First-principles data

low-density amorphous InGaZnO4 (4.75 g/cm³), O atom (bonded to 3 Ga at 1.85 to 1.94 Å), pristine, quenched model 1 | r2SCAN with semicore states (remark: such values missed their lab check; a learned potential made the glass) | quadrupole coupling C_Q of ¹⁷O: 4.10 MHz